Formula	Symmetry	Case	Functional	Remark	Result
filled beta-Mn-type Mo3NPd2	-	dilute O_{N} defect	r2SCAN	-	dissolution energy at saturation 0.98 eV; relaxation volume ΔV_rel 0.8 Å³ per solute atom
MoP	P-6m2	dilute W solute	r2SCAN	it replaces Mo	dissolution energy at saturation -0.01 eV; relaxation volume ΔV_rel 0.1 Å³ per solute atom
Ru5Si3 (ruthenium silicide)	Pbam	dilute Y impurity	r2SCAN	it replaces Si	dissolution energy at saturation 2.66 eV; relaxation volume ΔV_rel 12.8 Å³ per solute atom
L12 GeMn3	-	dilute La impurity	r2SCAN	it replaces Mn	dissolution energy at saturation 4.31 eV; relaxation volume ΔV_rel 31.9 Å³ per solute atom; magnetic moment of the solute atom 0.1 μB
B2 CoFe	Pm-3m	dilute Al impurity	r2SCAN	it replaces Fe	dissolution energy at saturation 0.03 eV; relaxation volume ΔV_rel 0.3 Å³ per solute atom
beta-molybdenum diboride	-	dilute Ag impurity	r2SCAN	it replaces Mo	dissolution energy at saturation 2.66 eV; relaxation volume ΔV_rel 3.6 Å³ per solute atom
Hf2InC MAX phase	P63/mmc	dilute Al solute	r2SCAN	it replaces In	dissolution energy at saturation 0.27 eV; relaxation volume ΔV_rel -2.0 Å³ per solute atom
epsilon-diiron nitride	P-31m	dilute Co impurity	r2SCAN	it replaces Fe	dissolution energy at saturation 0.59 eV; relaxation volume ΔV_rel -0.7 Å³ per solute atom; magnetic moment of the solute atom -1.1 μB
intermetallic FeIr3	Pm-3m	dilute Cu impurity	r2SCAN	it replaces Ir	dissolution energy at saturation 0.27 eV; relaxation volume ΔV_rel -2.0 Å³ per solute atom
ScHf4N5 (scandium hafnium nitride)	I4/m	dilute V impurity	r2SCAN	it replaces Hf	dissolution energy at saturation 0.03 eV; relaxation volume ΔV_rel -3.2 Å³ per solute atom; magnetic moment of the solute atom 1.8 μB
Ti3Ge (titanium germanide)	I-4	dilute Ga impurity	r2SCAN	it replaces Ge	dissolution energy at saturation 0.28 eV; relaxation volume ΔV_rel 1.4 Å³ per solute atom
W2C	P-31m	dilute Co solute	r2SCAN	it replaces W	dissolution energy at saturation 0.78 eV; relaxation volume ΔV_rel -3.0 Å³ per solute atom; magnetic moment of the solute atom 1.4 μB
Li15Pd4	I-43d	dilute Cu solute	r2SCAN	it replaces Li	dissolution energy at saturation 0.17 eV; relaxation volume ΔV_rel -9.7 Å³ per solute atom
Zr2Fe3Si (zirconium iron silicide)	P63/mmc	dilute B_{Si} defect	r2SCAN	-	dissolution energy at saturation 1.81 eV; relaxation volume ΔV_rel -7.5 Å³ per solute atom
Mn2CoGe (manganese cobalt germanide)	Imm2	dilute P impurity	r2SCAN	it replaces Ge	dissolution energy at saturation 1.19 eV; relaxation volume ΔV_rel -2.5 Å³ per solute atom
FeB-type zirconium monosilicide	-	dilute Ga impurity	r2SCAN	it replaces Si	dissolution energy at saturation -0.06 eV; relaxation volume ΔV_rel 2.8 Å³ per solute atom
FeB-type titanium monosilicide	-	dilute Al impurity	r2SCAN	it replaces Si	dissolution energy at saturation 0.55 eV; relaxation volume ΔV_rel 3.9 Å³ per solute atom
zeta-dimanganese nitride	-	dilute Cu impurity	r2SCAN	it replaces Mn	dissolution energy at saturation 1.47 eV; relaxation volume ΔV_rel -0.6 Å³ per solute atom
intermetallic SrIn4	I4/mmm	dilute Cu impurity	r2SCAN	it replaces In	dissolution energy at saturation 0.02 eV; relaxation volume ΔV_rel -21.1 Å³ per solute atom
Sr2RhO4 (distrontium rhodate)	I41/acd	dilute Si impurity	r2SCAN	it replaces Rh	dissolution energy at saturation 1.92 eV; relaxation volume ΔV_rel -11.6 Å³ per solute atom
BaNi2Ge2 (barium nickel germanide)	Pnma	dilute Co impurity	r2SCAN	it replaces Ni	dissolution energy at saturation 0.23 eV; relaxation volume ΔV_rel 1.2 Å³ per solute atom
MnPt (platinum manganese)	P4/mmm	dilute Ag impurity	r2SCAN	it replaces Mn	dissolution energy at saturation 0.08 eV; relaxation volume ΔV_rel 3.1 Å³ per solute atom
B2 nickel monoaluminide	Pm-3m	dilute Se impurity	r2SCAN	it replaces Al	dissolution energy at saturation 2.58 eV; relaxation volume ΔV_rel 4.6 Å³ per solute atom
Co2Si (dicobalt silicide)	Pnma	dilute Fe impurity	r2SCAN	it replaces Co	dissolution energy at saturation 0.73 eV; relaxation volume ΔV_rel 2.1 Å³ per solute atom; magnetic moment of the solute atom 2.7 μB